Calculated properties

formula, space group, system, theory, remark, result
Y4PSe2S, P2/m, "Br_{S}, substitution level 1/4", LDA, doubtful: it includes the strain energy of another functional's geometry, energy of substitution 2.08 eV
W3PN2, R32, -, PET-MAD-S 1.6 (machine-learned potential), -, GH 82.03 GPa; Hill-averaged Young's modulus 221.0 GPa; maximum phonon frequency at Γ (simulation cell) 494.4 1/cm; Hill-averaged Poisson ratio 0.347; longitudinal wave velocity of the polycrystalline aggregate 4.974 km s⁻¹; transverse wave speed cT in a polycrystalline solid 2.409 km s⁻¹
VMo2WSe8, P3m1, -, r2SCAN+rVV10, -, unit cell dimension a 3.310 Å; cell length c 26.08 Å
orthorhombic VGdO3, -, "(001)-oriented surface, thickness t = 7.9 Å", HSE, not the ground state, net magnetic moment μ 1.80 μB per atom